First-principles data

1. chlorine substituted for titanium at the (011) twin boundary in C54-structured TiSi2, substituting on the most compressed Ti site, one solute atom per 1.13 nm², with a the shortest axis and c the longest: r2SCAN meta-GGA (remark: not checked against measurements; the solute relaxes over 1 Å off that site) segregation energy relative to a substitutional site in bulk TiSi2 (negative = favorable segregation) -0.15 eV